DFT results

At the DFT-r2SCAN level, rhombohedral CHfNZr in R3m, rhombohedral shows a reflectivity at 450 nm of 20 %, a reflectivity at 550 nm of 21 %, a reflectivity at 633 nm of 47 % and a reflectivity at 650 nm of 52 %.
At the DFT-HSE06 level, V(OH)F in P212121 shows a maximum absolute local magnetic moment on V (atomic-sphere integration) of 2.29 μB.